With r2SCAN, we obtain for BaAu2H [Imm2, no. 44] a phonon-limited resistivity at 300 K of 21.8 μΩ cm. Calculations on Ca3Au2Zn2P4 [P-3m1, no. 164] with r2SCAN+rVV10 yield a magnetic moment of 0.00 μB per atom. Experiment gives AgCl (Fm-3m) a formation enthalpy of -127.1 kJ/mol (chlorargyrite, 298.15 K). With r2SCAN+rVV10, we obtain for rock-salt AgCl [Fm-3m] a formation energy of -0.67 eV per atom. With r2SCAN, we obtain for Ta2HSe4 [R3m, no. 160] a formation energy of -0.89 eV per atom.